Formula & Space group & Theory & Result \\
\hline
Cs$_2$V$_2$O$_6$·H$_2$O & Pbcm, No. 57 & r²SCAN shifted to the HSE06 gap & n$_a$(589 nm) 1.81; RI at 589 nm (along b) 1.76; n (E ∥ c, λ = 589 nm) 1.75 \\
C7H5N3O & P21/c & r²SCAN+rVV10 shifted to the HSE06 gap & refractive index at 589 nm in a direction 21° from the a axis 1.55; RI at 589 nm (along b) 1.99; index of refraction at 589 nm for light polarized 22° from the c-axis 2.25 \\
Na$_3$LiU$_3$Se$_8$ & R$\bar{3}$m, No. 166 & r²SCAN+rVV10 shifted to the HSE06 gap & n(E ⊥ c) at 589 nm 3.51; n (E ∥ c, λ = 589 nm) 2.30 \\
Ga1 Mg1 O4 V1 & P4$_{1}$22, No. 91 & r²SCAN+U shifted to the HSE06 gap & n(E ⊥ c) at 589 nm 1.98; n (E ∥ c, λ = 589 nm) 1.90 \\
Ni(N$_2$H$_5$)$_2$(SO$_4$)$_2$ & P$\bar{1}$, No. 2 & r²SCAN+U+rVV10 shifted to the HSE06 gap & index of refraction at 589 nm for light polarized 28° from the c-axis 1.64; index of refraction at 589 nm along a principal axis tilted 44° from b 1.65; index of refraction at 589 nm along a principal axis tilted 46° from b 1.65 \\
Li$_2$TeO$_4$ & P4$_1$22, No. 91 & r²SCAN shifted to the HSE06 gap & n(E ⊥ c) at 589 nm 1.82; n (E ∥ c, λ = 589 nm) 1.81 \\
La2O2ICl & P4mm & r²SCAN shifted to the HSE06 gap with spin–orbit coupling & n(E ⊥ c) at 589 nm 2.09; n (E ∥ c, λ = 589 nm) 2.04 \\
orthorhombic LiCuVO$_4$ & - & r²SCAN shifted to the HSE06 gap & n$_a$(589 nm) 2.26; RI at 589 nm (along b) 2.19; n (E ∥ c, λ = 589 nm) 2.07 \\
Na$_2$Re$_3$S$_6$ & C2/c, No. 15 & r²SCAN shifted to the HSE06 gap & refractive index at 589 nm in a direction 14° from the a axis 3.11; RI at 589 nm (along b) 3.18; index of refraction at 589 nm for light polarized 11° from the c-axis 3.18 \\
BaLaCuCmO$_5$ & Cmmm, No. 65 & r²SCAN shifted to the HSE06 gap & n$_a$(589 nm) 2.17; RI at 589 nm (along b) 2.11; n (E ∥ c, λ = 589 nm) 2.17 \\
In$_2$NbBr$_4$Cl$_2$ & C2/m, No. 12 & r²SCAN+rVV10 shifted to the HSE06 gap & index of refraction at 589 nm for light polarized 14° from the c-axis 2.35; index of refraction at 589 nm along a principal axis tilted 11° from b 2.38; refractive index at 589 nm in a direction 48° from the a axis 2.47 \\
C11H10ClN3O & P-1 & r²SCAN+rVV10 shifted to the HSE06 gap & refractive index at 589 nm in a direction 48° from the a axis 1.57; index of refraction at 589 nm along a principal axis tilted 22° from b 1.86; refractive index at 589 nm in a direction 46° from the a axis 2.08 \\